Al₄Sc₃Ge₂ in P6̄2m, hexagonal | DFT-LDA | cell volume per atom: 17.0 Å³ per atom
HfZr₂S₂Se₄ in P3m1, trigonal | revTPSS | harmonic mean of the directional hole effective masses: 0.267 m_e
Nb₃TiC₂P₂ in P3m1, trigonal | HSE06 hybrid DFT | compression modulus: 239 GPa
K2CaCdBi2 in P-4m2 | PET-OMat-S (machine-learned potential) | Hill shear modulus: 10.17 GPa | Hill-averaged Young's modulus: 25.53 GPa | elastic constant C11: 36.35 GPa | elastic constant C12: 7.23 GPa | elastic constant C13: 10.47 GPa | elastic constant C33: 27.56 GPa
SnInNb₆ in Pm3̄, cubic, uniaxially strained by +2% along [001], zero transverse strain | PET-MAD-S 1.6 (machine-learned potential) | strain energy: 4.890 meV/atom | σ (uniaxial, tension positive): 4.122 GPa
Ga4BAs5 in I-4m2, on the lattice of Ga4BP5 | GGA-PBEsol (remark: without LO-TO splitting) | highest optical phonon frequency at Γ: 625 1/cm
AgMoFr₂I₆ in Fm3̄m, cubic | PBEsol+U | largest atomic spin magnetic moment: 2.378 μ_B
AlB2-type HfB₂, uniaxially strained by +2% along [11̄00], zero transverse strain | PET-OMAD-S (machine-learned potential) | min. optical phonon freq. at Γ (imag. as negative): 400.7 1/cm
YTl2InCl6 in R3 | PET-OMat-S (machine-learned potential) | Hill shear modulus: 4.71 GPa | Hill-averaged Young's modulus: 12.80 GPa | elastic constant C11: 24.25 GPa | elastic constant C12: 16.83 GPa | elastic constant C13: 11.40 GPa | elastic constant C33: 15.55 GPa
Cu₂NiRh in Pmm2, orthorhombic | PET-OMat-S (machine-learned potential) | formation energy: 0.05 eV per atom
SnZnZrAl in Pmmm, orthorhombic | r2SCAN meta-GGA | cell volume per atom: 18.6 Å³ per atom
chalcopyrite SnZnSb₂, (001) plane strained biaxially by +3.6% | GGA-PBEsol | min. optical phonon freq. at Γ (imag. as negative): 45.01 1/cm
Hg₃SeTe₂ in Imm2, orthorhombic | r2SCAN meta-GGA | formation energy: -0.21 eV per atom
Zn₂HgCdTe₄ in Cm, monoclinic | r2SCAN meta-GGA (remark: without LO-TO splitting) | highest optical phonon frequency at Γ: 175 1/cm
SrLaAg2Ga2 in P-3m1 | HSE06 hybrid DFT | cell volume per atom: 25.5 Å³ per atom
Au5Al in P4/mmm, on the lattice of Pt5Al | r2SCAN meta-GGA | density of electronic states g(E) within roughly 0.2 eV on either side of the Fermi level: 0.245 states/eV per atom | polarization-averaged intraband plasma energy: 7.616 eV | Drude ħω_p (ab-plane component): 7.746 eV | product of resistivity and electron mean free path, averaged over directions: 9.892 10⁻¹⁶ Ω m² | (ρλ)_ab: 9.260 10⁻¹⁶ Ω m² | ρ_0λ along c: 11.46 10⁻¹⁶ Ω m²
Zr₃S₄Se₂ in P3m1, trigonal | LAK (remark: doubtful: it includes the strain energy of another functional's geometry) | formation energy: -1.71 eV per atom
ordered Sn₀.₂₅Ge₀.₁₂₅Si₀.₆₂₅ in P3m1, trigonal, (0001) plane strained biaxially by +0.8% | HISS+SOC | strain energy: 1.806 meV/atom | ⟨σ_∥⟩ (tension positive): 1.526 GPa
corundum-type V₂O₃ in R3̄c, rhombohedral, (101̄0) plane strained biaxially by -1.2% | HSEsol | largest atomic spin magnetic moment: 1.642 μ_B | strain energy: 3.107 meV/atom | ⟨σ_∥⟩ (tension positive): -4.154 GPa; vs experiment: unstrained V2O3 (R-3c): ordered moment = 1.2 μB (for V)
CoGe2 in P-62m | r2SCAN+rVV10 (remark: doubtful) | near-E_F spin polarization: -43.84 %
In4Al2NP5 in Pm | WC | calculated bandgap energy: 0.00 eV
LaInCu2O4 in P-3m1 | r2SCAN meta-GGA | cell volume per atom: 16.1 Å³ per atom
CuNi in Pm3̄m, cubic | HISS | magnetic moment per atom: 0.33 μB per atom
Ag₃SiF₇ in Cm, monoclinic | GGA-PBEsol | a-axis length: 8.635 Å | unit-cell edge length b: 7.079 Å | c lattice constant: 5.797 Å | crystal density: 5.328 g/cc | average nearest-neighbor distance: 1.872 Å | cell angle beta (conventional cell): 121.5 degrees